First-principles data

| Crystal | Symmetry | Case | Functional | Remark | Shortest F-Ru distance [Å] | Shortest F-O distance [Å] | Distance of F from the nearest ideal O site (a vacated one) [Å] |
|---|---|---|---|---|---|---|---|
| tetragonal RuO2 | P42/mnm, tetragonal | diffusion of interstitial F, F adjacent to 3 Ru and 4 O at the highest saddle of the three-dimensional diffusion path, with host O shifted out of lattice positions | r2SCAN | run without spin, though r2SCAN would give the crystal moments | 2.01 | 2.24 | 0.38 |